DFT results

gas-phase protonolysis TS for SiH2ClOH + H2O → SiH2(OH)2 + HCl, singlet path by ωB97X-D3(BJ) → Si-Cl distance (breaking bond) 2.43 Å, Si-Cl Mayer bond order (breaking bond) 0.64, H-O distance (breaking bond) 1.00 Å, H-O Mayer bond order (breaking bond) 0.84, Si-O distance (forming bond) 1.88 Å, Si-O Mayer bond order (forming bond) 0.64
prereaction adduct in the vapor-phase silylation YCl3 + Si2Cl6 → Y(SiCl3)Cl2 + SiCl4, singlet by ωB97X-D3(BJ) → Si-Cl distance (bond that the reaction forms) 3.50 Å, Si-Cl Mayer bond order (bond that the reaction forms) 0.05
transition state of the gas-phase ligand exchange Al(CH3)2Cl + Si(CH3)3(N(CH3)2) → Al(N(CH3)2)(CH3)2 + SiCl(CH3)3, singlet path by ωB97X-D3(BJ) → Si-Cl distance (forming bond) 2.23 Å, Si-Cl Mayer bond order (forming bond) 0.75